Within r²SCAN+rVV10, a free-standing (112) slab of tetragonal (P42/nmc) Hf0.5Zr0.5O2 with 8 cation layers (Miller indices referred to a 3.6 × 3.6 × 5.2 Å cell, alternating Hf and Zr planes, 2 H2O adsorbed per 37 Å² cell on each surface) (remark: not checked against measurements; it may have no barrier to the lower form; sensitive to the arrangement of H; only metastable) is found to have a mean cation–O bond length for 3-coordinate O on the lower-vacuum-level side of 2.12 Å, an avg. O Bader charge (bound to 3 cations, lower-E_vac face) of -1.31 e, a mean bond length of OH with 1 nearest-neighbour cation at the face of lower vacuum energy of 2.06 Å, an average net Bader charge of OH with 1 cation neighbor at the lower-vacuum-level surface of -0.68 e, a mean length of the bonds from μ_2-OH to cations on the lower-vacuum-level face of 2.32 Å and a mean Bader charge on OH coordinated to 2 cations on the lower-vacuum-level side of -0.73 e.